First-principles data

formula & system & theory & remark & result \\
\hline
(010) surface of fluorinated β-Ga2O3, 11.6 F atoms/nm² & reaction Ga* + 3 F* + CH3SH(g) → Ga vacancy + GaF2(SCH3)(g) + HF(g) at a top Ga atom (originally bonded to 3 F and 2 O), surface unit cell of 1.37 nm² & rev-vdW-DF2//r2SCAN+rVV10 & r2SCAN+rVV10 missed its lab check on which materials etch; the surface is metastable, as it has a lower form & overall reaction energy per removed atom 3.66 eV \\
a-InZnO (In:Zn = 1:5) & H atom (neighbours Zn at 1.71 Å (which has 3 O), Zn at 1.84 Å (3 O), In at 2.15 Å (4 O); nearest O at 2.75 and 2.79 Å) at an O vacancy holding one H (charge +1; as H on metal; the missing O was bonded to 1 In and 3 Zn; nearest metals Zn at 1.9 Å, Zn at 2.0 Å, In at 2.4 Å, Zn at 2.8 Å and Zn at 3.1 Å) & DFT-r2SCAN & such values missed their lab check, which had only other elements; a learned potential made the glass & ²H C_Q 0.043 MHz; EFG tensor asymmetry 0.62 \\
glassy SiO2 & reaction Si-O + H2O → Si-OH + H-O of one molecule with one Si-O bond, for one representative 1.63 Å Si–O bond, attacked Si coordinated by 4 O, leaving O by 2 Si, Si–O–Si angle 126° & PBE0-D3(BJ) on r2SCAN+rVV10 geometries & not checked against measurements; a learned potential made the glass & energy of the pre-reaction complex relative to the gas-phase molecule and the bare glass -0.37 eV \\
amorphous HfO2 with a surface OH density of 6.7 nm⁻² & Si atom (bonded to 4 F, and to 2 O of the surface) of intact adsorbed SiF4, at a coverage of 0.84/nm² & r2SCAN+rVV10 & one small patch, and a learned potential made the glass & shortest Si–F bond 1.63 Å; Si-F bond length (max) 1.80 Å; shortest Si–O bond length to the surface 1.80 Å; longest Si–O bond length to the surface 1.84 Å; height above the topmost non-hydrogen atom of the adsorbate-free surface -0.3 Å \\
HexSH adsorbed on Si(100)-(2×1), with one OH and one H on each dimer, and every OH on the same side of the row & associative (non-dissociative) adsorption at 0.85 nm⁻² & HSE06-D3//r2SCAN+rVV10 & not checked against measurements & adsorption energy (negative if bound) -0.83 eV \\
amorphous InGaZnO4 (quenching rate = 270 K/ps) containing one interstitial O2 molecule & charge 0, as a triplet O2 molecule, with O bonded to In at 2.57 Å, and O bonded to no metal & DFT-r2SCAN & a learned potential made the glass & length of the O-O bond 1.208 Å; largest harmonic vibrational wavenumber with only the defect atoms free to move 1555 1/cm; mean Bader atomic charge Q_B of the specified O atoms -0.04 e \\
Si0.75Ge0.25(001)/SiO2 heterostructure with the Si0.75Ge0.25 epitaxially strained to Si & O atom (bonded to 2 Si at 1.60 to 1.61 Å with an angle of 146°; 3.8 Å from the defect's centre; 5.6 Å into the amorphous SiO2 from the interface) at interstitial H (charge -1; 4.3 Å into the amorphous SiO2 from the interface) in a stack & r2SCAN ΔSCF on HSE06 geometries & atoms' shifts narrowly missed their lab check; one small model of the interface; the alloy is an ordered stand-in & O 1s BE shift vs. the same atom without the defect -0.60 eV \\
rutile TiO2 with 2 Ti replaced by Sc and 1 oxygen vacancy in a supercell of 8 formula units & most stable configuration found, (110)-oriented film, 0% in-plane biaxial strain, Imm2 symmetry, axes of the ideal rutile cell (a ≤ b) & DFT-PBEsol & the same calculation in PBEsol on the r2SCAN+rVV10 structure missed its lab check; for one orientation of the dopants & high-frequency dielectric constant along a 5.72; clamped-ion permittivity along the b axis 5.72; high-frequency dielectric constant along c 6.42 \\
the aqueous cleavage of the Si-C bond of SiF3-CH3 (a cluster model of a low-k organosilicate) by HF & 2 further explicit waters, etchant at 1 mol/L, associative path & ωB97M-V/SMD//B3LYP-D4 & this method missed its lab check; the change with temperature is unreliable & Δ‡G at 80 °C (greatest increase from the reactants or any preceding local minimum) 152.5 kJ mol⁻¹; log10 of the pseudo-first-order Eyring rate constant per bond in s⁻¹ at 80 °C and 1 mol/L etchant -9.7 \\
gaseous RuH(CO)2 & name: dicarbonylhydridoruthenium & ωB97M-V//ωB97X-D3(BJ) & - & energy change on structural relaxation of the cation after vertical ionization -0.87 eV; ΔE for anion relaxation from the neutral equilibrium structure -0.52 eV \\
gas-phase reaction SnMe(NMe2)3 → SnHMe(NMe2)2 + MeN=CH2 & - & transition-state theory on PBE0-D3(BJ) & not checked against measurements & decadic logarithm of k∞ in s⁻¹ at a temperature of 200 °C -12.8; decadic logarithm of k∞ in s⁻¹ at a temperature of 300 °C -8.2; decadic logarithm of k∞ in s⁻¹ at a temperature of 400 °C -5.0 \\
AlN & Al-site Fe, defect charge -1, spin magnetic moment 4 μ_B & DFT-r2SCAN & - & nearest-neighbor Fe–N distance 2.00 Å; radial force constant of the shortest Fe–N pair 5.8 eV/Å²; Fe–N distance (2nd to 3rd nearest N atoms) 2.03 Å; bond-stretching force constant between iron and each of its 2nd to 3rd closest nitrogen atoms 5.0 eV/Å²; interatomic distance r(Fe–N) to the 4th closest N atom 2.07 Å; Fe–N stretching force constant for the 4th nearest N atom 4.3 eV/Å² \\